Sr₂TiRuO₆ (#87) ((001)-plane biaxial strain: +0.8%) was studied in DFT-PBEsol (remark: doubtful: the run may have ended in a false, metastable or unconverged electronic or spin state), where its shortest bond length from Sr to its first coordination sphere equals 2.750 Å and its distance from Sr to its farthest first-shell neighbor equals 2.773 Å.

Within DFT-PBEsol, SrZrNi4P4 (C2/m) is found to have a shortest bond length from Sr to its first coordination sphere of 2.969 Å and a distance from Sr to its farthest first-shell neighbor of 3.055 Å.

Sr₂SbVO₆ (#6) was studied in DFT-PBE, where its shortest bond length from Sr to its first coordination sphere equals 2.534 Å and its distance from Sr to its farthest first-shell neighbor equals 2.832 Å.